{"formula": "Sc6Zn4CdSi", "sg": "Cmmm", "xc": "DFT (LDA)", "density of states within about 0.4 eV of the Fermi level [states/eV per atom]": 0.760}
{"formula": "C4N5Se3", "sg": "P-1", "xc": "DFT (LDA)", "density of states within about 0.4 eV of the Fermi level [states/eV per atom]": 0.191}
{"formula": "TaSi5CGe5", "sg": "P3m1", "xc": "rSCAN", "density of states within about 0.4 eV of the Fermi level [states/eV per atom]": 0.370}
{"formula": "SnCu2Te3", "sg": "Cmc2_1", "case": "(001) biaxial strain, ε = -1%", "xc": "DFT (PBEsol)", "density of states within about 0.4 eV of the Fermi level [states/eV per atom]": 0.329, "energy relative to the unstrained cell [meV/atom]": 1.711, "mean in-plane stress, positive in tension [GPa]": -0.937}
{"formula": "Ir8Li3HgGe4", "sg": "I4/mmm", "xc": "mBEEF", "remark": "doubtful", "density of states within about 0.4 eV of the Fermi level [states/eV per atom]": 0.244}
{"formula": "IrO2", "sg": "Pa-3", "xc": "revTPSS", "density of states within about 0.4 eV of the Fermi level [states/eV per atom]": 0.624}
{"formula": "AlW2Nb", "sg": "P4/mmm", "case": "67% unlike-species pairs, P4/mmm ordering", "xc": "DFT (r2SCAN)", "density of states within about 0.4 eV of the Fermi level [states/eV per atom]": 0.675, "energy relative to the I4/mmm order [meV/atom]": -70.09}
{"formula": "Co8Fe2WV", "sg": "P-4m2", "xc": "DFT (r2SCAN)", "remark": "doubtful", "density of states within about 0.4 eV of the Fermi level [states/eV per atom]": 1.034, "spin polarisation near the Fermi level [%]": -51.57, "largest spin moment on one atom [μB]": 3.093}